Calculated properties

clean Co(0001), ordered monolayer of the phosphonic acid C10H6F17O3P (R-PO(OH)2 → RPO3H* + ½ H2, R = 1H,1H,2H,2H-perfluorodecyl), 2.72 molecules per nm², 1 per cell / optB88-vdW on rev-vdW-DF2 geometries (remark: not checked against measurements; noisy by about 0.05 eV) / work function of the surface without the monolayer 5.23 eV
Si vacancy near the interface of pseudomorphic Ge on Si(001), 0.7 Å into the Si from interface 1, at a site bonded to 2 Ge + 2 Si / TASK (remark: one site in one model; a nearby site is lower; a lower state of another sort isn't counted; the same calculation in HSE06 missed its lab check) / U_eff = E(q+1) + E(q−1) − 2E(q) at q = -1 0.29 eV
HCOO adsorbed on a (111) rhodium surface already carrying 1.9 acetylacetonate groups per square nanometer, 1.57 nm² cell, acac: acetylacetonate / rev-vdW-DF2 / closest O(ads)–Rh(surf) contact 2.10 Å / oxygen–carbon bond length in the adsorbate 1.26 Å / carbon–hydrogen bond length in the adsorbate 1.11 Å
reaction [CoCl2]2(g) + 8 SiHCl3(g) → Co2Si(s) + 7 SiCl4(g) + 4 H2(g) / RPBE//rev-vdW-DF2 (remark: this method missed its lab check, putting depositions too far uphill) / ΔE_el for the reaction -4.12 eV / thermodynamic driving force as ΔG of reaction at 200 °C, each gas at 1 bar -4.25 eV / thermodynamic driving force as ΔG of reaction at 300 °C, each gas at 1 bar -4.25 eV / thermodynamic driving force as ΔG of reaction at 400 °C, each gas at 1 bar -4.24 eV